Calculated properties

optB88-vdW gives D022 VPt$_{3}$ a density of states within about 0.2 eV of the Fermi level of 0.895 states/eV per atom, a mean Fermi velocity of 3.214 10⁵ m/s, a spin polarisation near the Fermi level of 31.63 % and a largest spin moment on one atom of 0.693 μB. As measured, VPt3 (phase not stated) has an ordered moment of 1 μB (for V, 1.7 K, atomically ordered).

evGW0@r²SCAN predicts that Pb2CdSn2S5 in R3m has a computed smallest direct gap of 0.452 eV.

HSE predicts that Ti$_{3}$CoS$_{6}$ in R3 (R3 ordering, 45% unlike pairs) (remark: doubtful) has a largest spin moment on one atom of 2.400 μB.

v2-sregTM predicts that UIr$_{2}$Ge$_{2}$ in I4/mmm ((001) biaxial strain, ε = +3%) (remark: not the ground state) has a net moment of 0.52 μB/atom.

HSE gives Ti$_{2}$Cu$_{3}$Ni in Cmmm a volume of 13.2 Å³/atom.

GGA-PBEsol predicts that Sc5HfLi4 in P4/mmm (on the lattice of Sc5HfCu4) has a density of states within about 0.2 eV of the Fermi level of 1.302 states/eV per atom, a shear modulus (Hill average) of 30.53 GPa, a Young's modulus (Hill average) of 80.64 GPa, an elastic constant C11 of 104.8 GPa, an elastic constant C12 of 57.91 GPa and an elastic constant C13 of 63.63 GPa.

LDA gives VTi$_{3}$S$_{4}$Te$_{4}$ in P3m1 (same cell size and shape as VSn$_{3}$S$_{4}$Te$_{4}$) a computed band gap of 0.00 eV.

PET-OMat-S (machine-learned potential) predicts that Nb6MgPd3 in Amm2 has an energy of formation of -0.19 eV/atom.

r²SCAN gives Ba$_{2}$Y$_{2}$O$_{5}$ in P4/mmm a mean electron mass of 0.71 m_e.

PET-OMat-S (machine-learned potential) gives Sc$_{3}$InN$_{4}$ in Pm$\bar{3}$m ((001) biaxial strain, ε = +2%) an energy relative to the unstrained cell of 10.06 meV/atom and a mean in-plane stress, positive in tension of 6.468 GPa.

HSE predicts that LiC$_{2}$S$_{2}$ in C2/m has a computed band gap of 1.85 eV.

GGA-PBEsol gives NpAsTe in P4/nmm a density of 10.25 g/cm³, a mean distance to the nearest neighbour of 2.961 Å, a lattice constant a of 4.049 Å, a lattice constant c of 8.688 Å and a mean distance from the Te site to its 5 nearest neighbours of 3.098 Å. Experiment gives it a = 4.23, c = 8.982 Å (ZrSiS type).

PBEsol+SOC gives MnCuZn$_{6}$ in P4/mmm ((001) biaxial strain, ε = +3%) a density of states within about 0.2 eV of the Fermi level of 0.328 states/eV per atom, a largest spin moment on one atom of 2.990 μB and a largest orbital moment on one atom, in size of 0.011 μB.

GGA-PBEsol predicts that Mn$_{3}$SnN in Cmcm has a bulk modulus of 155 GPa.

EAM (force field) gives FePd$_{4}$Ni$_{4}$ in I4/mmm ((110) biaxial strain, ε = +1.5%) a volume of 13.0 Å³/atom.

rev-vdW-DF2 gives CuInI$_{4}$ in C2/m a computed band gap of 0.00 eV.